Crystal; System; Functional; Remark; Result
second transition state in the aqueous cleavage of the Si-N bond of Si(NH2)2F-N(SiH3)2 (a cluster model of silicon nitride) by water; "3 further explicit waters, in pure water, associative path; at this point: 3 H transfers"; B3LYP-D4/C-PCM; -; "internuclear distance of the scissile Si–N bond to the leaving group 1.772 Å; imaginary-mode frequency νi (magnitude) 419 1/cm"
HBr on a Ge(100)-(2×1) slab whose dimer atoms each carry one Cl; coverage 0.78 per nm², intact; RPBE-D3//r2SCAN+rVV10; not checked against measurements; energy of adsorption, negative when adsorption is favorable -0.16 eV